Simulation summary

r²SCAN+rVV10//rev-vdW-DF2 gives Al(CH3CH(CH2)CH3)3 adsorbed on Al-terminated RuAl(100) precovered with 1.2 dmbd per nm² (1.61 nm² cell, dmbd: 2,3-dimethylbutadiene) (remark: the same calculation in rev-vdW-DF2 missed its lab check on clean surfaces) a binding energy to the surface (negative if bound) of -1.16 eV.

ωB97M-V//r²SCAN+rVV10 predicts that pyridine adsorbed on fluorinated α-Al2O3(1-102), with 8.2 terminal F and 8.2 bridging F per nm² (coverage 0.82 per nm², intact) (remark: not checked against measurements; the surface is metastable, as it has a lower form; a bond of the surface opens) has a ΔE_ads (negative means binding) of -2.63 eV.

vdW-DF2 predicts that trimethylindium on clean Ag(111) (coverage 0.87 per nm², intact) (remark: the same calculation in r2SCAN+rVV10 missed its lab check) has a ΔE_ads (negative means binding) of -0.51 eV.

r²SCAN+rVV10//rev-vdW-DF2 predicts that CH3CH2OH adsorbed on Mo(110) precovered with 1.1 PhMe per nm² (1.75 nm² cell) (remark: the same calculation in rev-vdW-DF2 missed its lab check on clean surfaces) has a binding energy to the surface (negative if bound) of -0.94 eV.

r²SCAN+rVV10 gives BCl3 adsorbed on α-cristobalite SiO2(101) with 4.9 Si-H per nm² (coverage 0.61 per nm², intact) (remark: not checked against measurements) a ΔE_ads (negative means binding) of -0.31 eV.

r²SCAN+rVV10//rev-vdW-DF2 predicts that single I atom on RuSi (CsCl type) (110) terminated by both Ru and Si, with 7.2 preadsorbed Cl per nm² (0.97 nm² cell) (remark: the same calculation in rev-vdW-DF2 missed its lab check on clean surfaces; the layer rearranges into a higher form than its reference, and a lower one may exist) has a binding energy to the surface (negative if bound) of -2.25 eV and a change in adsorbate binding energy from the clean surface (positive = weakened, negative = strengthened) of 0.53 eV.

r²SCAN+rVV10 predicts that NO adsorbed on hydroxylated wurtzite ZnO(0001), with 5.6 bridging OH per nm² (coverage 0.92 per nm², intact) (remark: not checked against measurements; a self-trapped state could be lower; the gap nearly closes, so it's sensitive to the cell and method; the slab has an unscreened polarization field; a bond of the surface opens) has a ΔE_ads (negative means binding) of -0.42 eV.

rev-vdW-DF2 gives Si2Cl6 adsorbed on Si-terminated C54-TiSi2(111) precovered with 8.8 Si per nm² (1.36 nm² cell) (remark: this method missed its lab check on clean surfaces) a binding energy to the surface (negative if bound) of -0.55 eV and a change in adsorbate binding energy from the clean surface (positive = weakened, negative = strengthened) of -0.06 eV.

optB88-vdW//rev-vdW-DF2 gives PF3 adsorbed on Si-terminated MnP-type RhSi(011) (axes b < a < c) precovered with 12.6 Si per nm² (1.58 nm² cell) (remark: the same calculation in rev-vdW-DF2 missed its lab check on clean surfaces; the search may have missed a lower arrangement of the layer) a binding energy to the surface (negative if bound) of -0.39 eV and a change in adsorbate binding energy from the clean surface (positive = weakened, negative = strengthened) of 0.78 eV.

optB88-vdW//rev-vdW-DF2 predicts that Ru(CH3)Cp(CO)2 adsorbed on Ru(0001) precovered with 10.1 H per nm² (1.59 nm² cell) (remark: the same calculation in rev-vdW-DF2 missed its lab check on clean surfaces; the search may have missed a lower arrangement of the layer) has a binding energy to the surface (negative if bound) of -2.35 eV.

rev-vdW-DF2 predicts that Ni(iPr-amd)2 adsorbed on Al/Ni-terminated NiAl(110) precovered with 0.6 iPr-amd per nm² (1.64 nm² cell, iPr-amd: N,N'-diisopropylacetamidinate) (remark: this method missed its lab check on clean surfaces; the layer rearranges into a higher form than its reference, and a lower one may exist) has a binding energy to the surface (negative if bound) of -1.64 eV and a change in adsorbate binding energy from the clean surface (positive = weakened, negative = strengthened) of 0.43 eV.

r²SCAN+rVV10 gives isopropyl alcohol adsorbate on the bare Pd(111) surface (coverage 0.95 per nm², intact) (remark: this method missed its lab check) a ΔE_ads (negative means binding) of -0.95 eV.